Simulation summary

| Crystal | Symmetry | System | Theory | Remark | Result |
|---|---|---|---|---|---|
| exchange reaction HF + [WO2F2(OH)(H2O)]⁻ ⇌ H2O + [WO2F3(H2O)]⁻ in aq. solution | - | - | DLPNO-CCSD(T)/CBS//B3LYP-D4 plus ωB97M-V/SMD solvation with no outer waters | not checked against measurements, and ωB97M-V/SMD's mean absolute error on binding constants is 8.1 log units | log10 of the equilibrium constant at 25 °C 6.2 |
| wurtzite GaN | P63mc | Sb on Ga's site, charge +1, spin 1/2, about C3v symmetry, nucleus: Sb with 4 N at 2.07 to 2.12 Å, part of the defect, 2.12 Å from the atom with the most spin | HSE06 hybrid DFT | the isotropic part lacks core polarization | principal ¹²¹Sb hyperfine value (smallest in size) 10016 MHz; principal ¹²¹Sb hyperfine value (middle in size) 10032 MHz; principal ¹²¹Sb hyperfine value (largest in size) 10032 MHz |
| pristine W(110) | - | reaction C4H9* → C4H8 + H* at a full inhibitor layer of butanethiol (bound by BuSH → C4H9* + S* + ½ H2; 2.7 per nm²), cell footprint 1.48 nm² | r²SCAN+rVV10 | this method missed its lab check on layers' densities and losses | activation barrier 0.28 eV; reaction energy (to the adsorbed products) -0.02 eV; reaction energy (to the separated products) 1.29 eV; desorption energy of the gaseous product 1.31 eV |
| gas-phase reaction SiCl3OCH(CH2N(CH3)2)(CH3) → CH3N(CH3)CH2CHCH2 + SiCl3OH | - | - | RPBE//PBE0-D3(BJ) | not checked against measurements | reaction enthalpy at 298 K 18.3 kJ/mol |
| gaseous Cu(OEt) | - | name: ethoxocopper | r²SCAN-D4//ωB97X-D3(BJ) | not checked against measurements | vertical ionization energy 8.18 eV; adiabatic ionization energy 8.08 eV; vertical electron affinity 1.16 eV; adiabatic electron affinity 1.23 eV; anion vertical detachment energy 1.38 eV |
| otherwise pristine 2×1-reconstructed silicon (001) surface | - | band of the scissor of SiH2 bonded to two Si (one mode per cell) at the reacting site before the step SiH2* → Si* + H2(g) (bridging the two atoms of one dimer (Si and Si)), cell covering 2.4 square nanometres | r²SCAN+rVV10 | - | harmonic wavenumber 880 cm-1; harmonic wavenumber with D in place of H 645 cm-1 |
| OH-terminated a-WO3 (4.1 OH/nm²) as a model for tungsten native oxide | - | reaction [C2H3O2]* + HfCl4 → Cl* + [C2H3O2]HfCl3 at a full inhibitor layer of acetic acid (bound by AcOH + OH* → C2H3O2* + H2O; 3.4 per nm²), less one molecule per cell,, cell footprint 1.46 nm² | optB88-vdW//r²SCAN+rVV10 | not checked against measurements; one patch of a glass that a learned potential made | reaction energy (from the separated reactants to the separated products) -0.13 eV |
| gaseous Fe(CO)4(PH3) | - | - | ωB97M-V//PBE0-D3(BJ) | - | ground-state spin multiplicity 1 |
| Al substituting for Ir at the Σ3 (112)[1-10] symmetric tilt grain boundary in CsCl-type IrAl | - | one antisite atom per 0.88 nm² | DFT (PBEsol) | not checked against measurements | Rice-Wang change in the work of separation per antisite atom (negative if embrittling) (antisite atom at its most stable site on either fracture surface) -2.25 eV |
| Ti-substituted HfO2 with the tetragonal P42/nmc structure and an Ti cation fraction of 6.25% | - | polar-phase (111) in-plane lattice, ε∥ = -1%, this phase in its lowest-energy epitaxial orientation, single quasirandom Hf30Ti2O64 supercell | r²SCAN+rVV10 | this method missed its lab check; the tetragonal cell is distorted, and is tetragonal only on average | energy relative to the polar Pca21 film 49.2 meV per formula unit |
| reaction HF + Si(NH2)2(NHSiH3)2 → SiH3(NH2) + SiF(NH2)2(NHSiH3) in aqueous solution | - | in pure water, 1 M undissociated molecules, continuum solvation only | ωB97M-V/SMD//B3LYP-D4 | checked against only a few measurements; the continuum hydrates HF too weakly | Gibbs energy of reaction at 25 °C -82.1 kJ/mol; electronic energy of reaction -72.4 kJ/mol |
| unsupported (110) nanosheet comprising 8 cationic layers of m-HfO2 (P21/c) | - | after adsorption of 5 H2O per 38 Å² on each of the two surfaces | r²SCAN+rVV10 | not checked against measurements | spacing between cation layers 1 and 2 (counted from the surface, mean of both faces) 1.533 Å; spacing between cation layers 2 and 3 (counted from the surface, mean of both faces) 2.077 Å; spacing between cation layers 3 and 4 (counted from the surface, mean of both faces) 1.525 Å; spacing between cation layers 4 and 5 (counted from the surface, mean of both faces) 2.089 Å |
| the gas-phase reaction La(thd)3 → La(thd)2 + thd | - | thd: 2,2,6,6-tetramethyl-3,5-heptanedionato | r²SCAN-D4//PBE0-D3(BJ) | not checked against measurements; the functionals disagree widely | bond dissociation enthalpy at 298 K 475.7 kJ/mol |
| non-crystalline SiO2 carrying 4.1 OH per nm² of surface | - | surface Si atom (bonded to 3 O, and to C of the adsorbate; 1.4 Å below the adsorbate-free surface's top heavy atom) beside reacted CF2 (inserted into a surface Si-O bond), surface coverage 0.69 nm⁻² | PBEsol ΔSCF on r²SCAN+rVV10 geometries | its lab check passed, but had no case like this; one small patch, and a learned potential made the glass; the surface is metastable, as it has a lower form; other products may be lower | core-level Si 2p3/2 binding energy (from the vacuum level of the adsorbate-free surface, calibrated to one measured line) 108.10 eV; core-level Si 2p3/2 binding-energy shift (relative to the substrate's own line) -0.49 eV |
| neutral Rh atom interacting with a neutral W atom in vacuum | - | lowest-lying state found, measured from the free-atom dissociation limit | scalar-relativistic MP2 | not checked against measurements; less sure, as one determinant describes the pair poorly | interaction energy (1 Å apart) 223.4 eV |
| AlN (wurtzite), Nd content 4.17% of cation sites | - | fully relaxed, single Al46Nd2N48 SQS | r²SCAN+rVV10 | - | effective coordination number of Al 4.0; mean bond length of Al 1.896 Å; effective coordination number of Nd 4.0; mean bond length of Nd 2.257 Å; effective coordination number of N 3.9; mean bond length of N 1.898 Å |
| unsupported 5-cation-layer (111) slab cleaved from ferroelectric o-Hf0.5Zr0.5O2 (Pca21) | - | polar c axis, alternating Hf and Zr planes, 1 O adsorbed as peroxide on each surface per 45 Å² cell | r²SCAN+rVV10 | not checked against measurements | spacing between cation layers 1 and 2 (counted from the polarization's positive face) 2.989 Å; spacing between cation layers 2 and 3 (counted from the polarization's positive face) 2.963 Å; spacing between cation layers 3 and 4 (counted from the polarization's positive face) 2.962 Å; spacing between cation layers 4 and 5 (counted from the polarization's positive face) 2.973 Å |
| the reaction SiH3Br* → SiH2Br* + H* on Mo(111) | - | - | harmonic transition-state theory on rev-vdW-DF2 | this method missed its lab check on barriers; it probably has a faster way to split | log10 of the forward rate constant in s⁻¹ (200 °C) 12.8; log10 of the forward rate constant in s⁻¹ (300 °C) 12.9; log10 of the forward rate constant in s⁻¹ (400 °C) 12.9; log10 of the backward rate constant in s⁻¹ (300 °C, per site at unit coverages) 6.9; log10 of the reaction probability per collision from the gas (300 °C) 0.0 |
| gaseous IrCp(C4H6)⁻ | - | doublet, rearranged, anion of: (butadiene)(cyclopentadienyl)iridium | ωB97X-D3(BJ) | the ion is at best metastable | zero-point energy 4.586 eV |
| ZnO (wurtzite), Be content 41.7% of cation sites | - | fully relaxed, single Zn28Be20O48 SQS | r²SCAN+rVV10 | - | mean Bader charge of Zn 1.28 e; mean Bader charge of Be 1.76 e; mean Bader charge of O -1.48 e |
| oxygen vacancy near the a-ZrO2/a-Al2O3 interface | - | 3-coordinated site (all Al) in a-Al2O3, 3.1 Å away from interface 2, EF at the top of the a-ZrO2 valence band, μ set by molecular O2 | r2SCAN meta-GGA | one site in one model; the defect moves or rebonds away from this site; not converged with the cell's size; a lower structure may be missing; not checked against measurements | formation energy (charge +2) -0.67 eV |
| Pt substituting for one Al atom at a depth of 2.1 Å in Al/Co-terminated CoAl(110) | - | - | r²SCAN+rVV10 on rescaled rev-vdW-DF2 geometries | the same calculation in rev-vdW-DF2 missed its lab check on pure metals; the slab may have a lower magnetic state; reference state: run without spin, though it may be magnetic | segregation energy (from the like site 4.1 Å deep, negative if this site is favored) -0.22 eV |
| Co_Mo defect in a free-standing 2H-MoSe2 monolayer | - | - | r²SCAN+rVV10 + spin-orbit coupling | such values missed their lab check | transition level above valence band (+2/+1) -0.66 eV; transition level below conduction band (+2/+1) 2.13 eV; transition level relative to the vacuum level (+2/+1) -6.14 eV; transition level above valence band (+1/0) 0.20 eV; transition level below conduction band (+1/0) 1.26 eV; transition level relative to the vacuum level (+1/0) -5.28 eV |
| amorphous In-Ga-Zn oxide (In:Ga:Zn = 5:1:6) | - | O atom (bonded to 2 In and 2 Zn at 1.98 to 2.27 Å), defect-free, quenched sample 4 | r²SCAN with semicore states | such values missed their lab check; a learned potential made the glass | quadrupole coupling C_Q of ¹⁷O 2.47 MHz |
| surface reaction CCH2OH_ads → CCHOH_ads + H_ads on single-crystal Ru(0001) | - | - | harmonic transition-state theory on r²SCAN+rVV10//rev-vdW-DF2 | the same calculation in rev-vdW-DF2 missed its lab check on barriers | log10 of the forward rate constant in s⁻¹ (200 °C) 12.8; log10 of the forward rate constant in s⁻¹ (300 °C) 12.8; log10 of the forward rate constant in s⁻¹ (400 °C) 12.8; log10 of the backward rate constant in s⁻¹ (300 °C, per site at unit coverages) 7.6 |
| indium zinc oxide (amorphous, 1 In per 1 Zn) | - | O atom (bonded to 2 In and 2 Zn; 3.30 Å from the defect) (the lower in coupling of 2 such) at interstitial H (charge -1; as a hydroxyl; nearest metals In at 2.3 Å, In at 2.7 Å, Zn at 2.8 Å, In at 2.8 Å and Zn at 3.0 Å) | HSE06 on r²SCAN geometries | such values missed their lab check; a learned potential made the glass; it may ionize in a larger cell; metals trap two of the electrons, and in HSE06 such forms are almost never as stable as charge +1; includes a lasting rearrangement of the glass | quadrupole coupling C_Q of ¹⁷O -1.68 MHz |
| gas-phase dissociative ionization e⁻ + Ir(chd) → Ir⁺ + chd + 2 e⁻ | - | chd: 1,3-cyclohexadiene | r²SCAN-D4//ωB97X-D3(BJ) | not checked against measurements; includes a large, rough spin-orbit shift; a ground state's spin is unsure | thermochemical threshold energy at 0 K 11.49 eV |
| an extra In atom in hydrogenated amorphous silicon carbonitride (SiCN:H) with 39% H | - | charge +1, mean over cells' lowest sites | r2SCAN meta-GGA | the glass is a bond-switching model | Bader charge of In 0.75 e; net spin moment 0 μB |
| 3C-SiC | - | B_i, +3 charge state, 1 × 10²⁰ defects per cm³, at 300 K within the relaxation time approximation, excluding scattering by free carriers | r²SCAN + T-matrix and Boltzmann transport | this method missed its lab check on dopants that give free carriers; the defect's scattering is probably a little low; may not be converged in the phonon mesh | phonon frequency (below which 50% of the heat is carried) 3.8 THz; phonon mean free path (below which 50% of the heat is carried) 1100 nm |
| initially bare Al(100), after adsorbing 18.9 F per nm² | - | reaction F(g) → F(surface), 1.27 nm² cell | rev-vdW-DF2//r²SCAN+rVV10 | r2SCAN+rVV10 missed its lab check; a rebuilt layer, which a real surface needn't reach | mean reaction energy (from zero up to this coverage) -5.81 eV |
| Ta2Si | I4/mcm | Si vacancy | PBEsol + transition-state theory with r²SCAN vibrations | the same calculation in r2SCAN missed its lab check on diffusion in compounds | log10 of the defect's own diffusion coefficient in cm²/s at 300 °C (along c) -14.6 |
| non-crystalline Al2O3 with 7.2 surface OH groups per square nanometer | - | reaction SiMe3(OMe) → SiMe3* + OMe* (SiMe3(OMe) = methoxytrimethylsilane), 1.11 nm² surface unit cell, gas-phase pressure of 10 Pa | transition-state theory on ωB97M-V//r²SCAN+rVV10 | r2SCAN+rVV10 missed its lab check on sticking probabilities; one patch of a glass that a learned potential made; the slab has a lower form; with estimated vibrations | log10 of the rate constant of the reaction from the adsorbed state in s⁻¹ (250 °C) 1.7 |